First-principles data

ZnSnBi2 (space group I-42d, No. 122) (ε_[001] = -1.5%, uniaxial) was studied in DFT-r2SCAN, where its D(E) averaged from about 0.2 eV below to about 0.2 eV above E_F equals 0.056 states/eV per atom, its energy relative to the unstrained structure equals 0.836 meV atom⁻¹ and its uniaxial normal stress (compression negative) equals -0.506 GPa.
D019 Ni3Sn was studied in SOGGA, where its D(E) averaged from about 0.2 eV below to about 0.2 eV above E_F equals 0.589 states/eV per atom and its relative total energy (Pm-3m phase taken as zero) equals 0.00 meV atom⁻¹.
Ti2MnIr2CuGa2 (space group P-4m2, No. 115) was studied in vdW-DF-cx, where its D(E) averaged from about 0.2 eV below to about 0.2 eV above E_F equals 0.314 states/eV per atom.
Within vdW-DF3-opt2, PtAg2CuAl4 (space group P3m1, No. 156) is found to have a D(E) averaged from about 0.2 eV below to about 0.2 eV above E_F of 0.183 states/eV per atom.
Within DFT-HSE06, Hg4SSeTe2 (space group R-3m, No. 166) (at p = 1.5 GPa) is found to have a D(E) averaged from about 0.2 eV below to about 0.2 eV above E_F of 0.439 states/eV per atom.
Within DFT-HSE06, TiTaCr4 (space group F-43m, No. 216) ((110)-plane biaxial strain: -1%) is found to have a D(E) averaged from about 0.2 eV below to about 0.2 eV above E_F of 0.397 states/eV per atom, an energy relative to the unstrained structure of 2.978 meV atom⁻¹ and an average in-plane stress (tensile positive) of -3.878 GPa.
Ti2PdAl3 (space group R-3m, No. 166) (using the Zr2PdAl3 cell parameters) was studied in MS1, where its D(E) averaged from about 0.2 eV below to about 0.2 eV above E_F equals 0.504 states/eV per atom, its spin polarization near the Fermi level equals -11.99 % and its largest local magnetic moment (spin contribution) equals 0.944 μB.
Within DFT-r2SCAN, TaNiCuZn (space group F-43m, No. 216) is found to have a D(E) averaged from about 0.2 eV below to about 0.2 eV above E_F of 0.370 states/eV per atom, an avg. Fermi velocity v_F of 3.847 10⁵ m/s, a ħω_p (directional average) of 3.340 eV and an orientationally averaged ρλ figure of merit of 18.26 10⁻¹⁶ Ω m².